Bi₂AgRbO₄ in C2/m by r²SCAN => calculated density 6.67 g/cm³, signed distance to the hull of all other phases (positive above) 42 meV/atom, cohesive energy (E_coh) 3.58 eV/atom
BiLiSi₂O₆ in C2/c by r²SCAN => calculated density 4.74 g/cm³, signed distance to the hull of all other phases (positive above) 67 meV/atom, cohesive energy (E_coh) 5.47 eV/atom
TlMgAs in R3̄m by optB86b-vdW => calculated density 6.27 g/cm³, signed distance to the hull of all other phases (positive above) 12 meV/atom, D(EF) 0.07 per eV per atom
Ta2Mo5 in R-3m by r²SCAN => calculated density 12.32 g/cm³, signed distance to the hull of all other phases (positive above) 6 meV/atom, cohesive energy (E_coh) 6.45 eV/atom, D(EF) 0.44 per eV per atom
TiV2Ga in Cmcm by GGA-PBEsol => calculated density 6.33 g/cm³, signed distance to the hull of all other phases (positive above) 44 meV/atom, D(EF) 1.05 per eV per atom
Na4Ge2Te5 in P-1 by r²SCAN+rVV10 => calculated density 4.34 g/cm³, signed distance to the hull of all other phases (positive above) -24 meV/atom, cohesive energy (E_coh) 2.98 eV/atom
AlCu₈ in I4/mmm by r²SCAN => calculated density 8.43 g/cm³, signed distance to the hull of all other phases (positive above) 6 meV/atom, cohesive energy (E_coh) 3.95 eV/atom, D(EF) 0.30 per eV per atom
stannite-type SnCdCu₂Te₄ by r²SCAN+rVV10 => calculated density 6.06 g/cm³, signed distance to the hull of all other phases (positive above) 13 meV/atom, cohesive energy (E_coh) 3.11 eV/atom [observed: density = 6.1318 g/cm³ (tetragonal, calculated from lattice parameters, X-ray diffraction)]
PtCuLa₄Ba₂O₁₀ in Cmmm by r²SCAN => calculated density 7.43 g/cm³, signed distance to the hull of all other phases (positive above) 1 meV/atom, cohesive energy (E_coh) 6.10 eV/atom
NiBiSe in P2₁3 by r²SCAN+rVV10 => calculated density 9.69 g/cm³, signed distance to the hull of all other phases (positive above) -1 meV/atom, cohesive energy (E_coh) 3.64 eV/atom, D(EF) 0.46 per eV per atom
Ca3RuO6 in P21/c by r²SCAN => calculated density 4.17 g/cm³, signed distance to the hull of all other phases (positive above) 8 meV/atom, cohesive energy (E_coh) 5.37 eV/atom, D(EF) 0.38 per eV per atom
SrBiFeTiO6 in R3 by r²SCAN+U => calculated density 6.65 g/cm³, signed distance to the hull of all other phases (positive above) 21 meV/atom
GaTm₄S₃ in I4/mmm by r²SCAN+rVV10 => calculated density 8.41 g/cm³, signed distance to the hull of all other phases (positive above) -8 meV/atom, D(EF) 0.21 per eV per atom
Cu3GeS4 in I-42m by r²SCAN => calculated density 4.53 g/cm³, signed distance to the hull of all other phases (positive above) -17 meV/atom, cohesive energy (E_coh) 3.85 eV/atom, D(EF) 0.59 per eV per atom
SiSe₂ in P2₁/c by r²SCAN+rVV10 => calculated density 3.80 g/cm³, signed distance to the hull of all other phases (positive above) -500 meV/atom, cohesive energy (E_coh) 3.91 eV/atom [observed: SiSe2 (phase not stated): density = 3.665 g/cm³, cohesive energy = 3.61 eV per atom (heats of formation)]
Al₈Mn₄Ce in I4/mmm by r²SCAN => calculated density 4.65 g/cm³, signed distance to the hull of all other phases (positive above) 2 meV/atom, cohesive energy (E_coh) 3.86 eV/atom, D(EF) 0.47 per eV per atom